First-principles data

| formula | system | theory | total net spin on lanthanum atoms [electrons] | total net spin on nickel atoms [electrons] | total net spin on oxygen atoms [electrons] |
|---|---|---|---|---|---|
| A-type La$_2$O$_3$ | nickel-for-lanthanum substitution, q = -2, S = 1/2, approximately C1 symmetry | r2SCAN on HSE06 geometries | -0.02 | 0.94 | 0.08 |